{"compound": "aqueous reaction between the OH⁻ anion and GeH3-H that breaks the Ge–H bond", "system": "explicit solvation by 3 further H2O, 1 mol dm⁻³ etchant, by an associative mechanism", "method": "PBE0-D3(BJ)/SMD//B3LYP-D4", "remark": "this method missed its lab check; in ωB97M-V/SMD it lies below a neighboring minimum, so is no barrier from that side", "G(TS1) − G(separated reactants) for Ge–O formation at 25 °C [kJ/mol]": 104.2}
{"compound": "adsorbed PH2 on Rh(111)", "method": "RPBE//rev-vdW-DF2", "remark": "the same calculation in rev-vdW-DF2 missed its lab check; some starts fell apart, so it may be short-lived", "formation energy ΔEf with respect to gaseous PH3 and H2 [eV]": -1.43}